Crystal & Space group & Functional & Modulus of elasticity in shear [GPa] & Young's modulus E [GPa] \\
\hline
lithium yttrium silicide LiY₄Si₃ & #140 & r²SCAN & 43 & 106 \\